Computed values

Within r²SCAN, hexagonal Zr2TaB6 in P6/mmm is found to have a modulus of rigidity of 225 GPa and an elastic modulus (E) of 527 GPa.
TiSn2O6 in P42/mnm was studied in r2SCAN+U, where its modulus of rigidity equals 105 GPa and its elastic modulus (E) equals 271 GPa.
orthorhombic Y2AuGe in Amm2 was studied in r²SCAN, where its modulus of rigidity equals 49 GPa and its elastic modulus (E) equals 125 GPa.
Ta5Mo4Mn in C2/m was studied in r²SCAN, where its modulus of rigidity equals 93 GPa and its elastic modulus (E) equals 241 GPa.
tetragonal Al4SnSb2Te in I-42m was studied in r2SCAN+rVV10, where its modulus of rigidity equals 29 GPa and its elastic modulus (E) equals 74 GPa.
Within r2SCAN+rVV10, trigonal NiAgBi2 in P-3m1 is found to have a modulus of rigidity of 29 GPa and an elastic modulus (E) of 77 GPa.
Within r²SCAN, Pd5In2Al in Pbam is found to have a modulus of rigidity of 44 GPa and an elastic modulus (E) of 120 GPa.
Within r²SCAN, tetragonal Ag6TlTe2 in P4/mmm is found to have a modulus of rigidity of 9 GPa and an elastic modulus (E) of 26 GPa.